Calculated properties

PET-OMat-S (machine-learned potential) run on Al₇PAs₆ (R3m) finished: bulk modulus = 69 GPa
GGA-PBEsol run on Ta₂Al₃In (Fmmm) finished: bulk modulus = 98 GPa
HSE run on FePtP (P4/nmm) finished: bulk modulus = 218 GPa
SevenNet-0 (machine-learned potential) run on YZn₂ (P-62m) finished: bulk modulus = 66 GPa